## Mo (Im-3m), Cl-S pair (Cl on Mo's site and S on Mo's site), 108-site supercell, 2.84 Å apart, on lattice sites 2.73 Å apart, sharing no host neighbours
PBEsol on rescaled r2SCAN geometries results
remark: the same calculation in r2SCAN missed its lab check on indium's pairs in Cu and Ag
binding energy (positive if they attract): 0.683 eV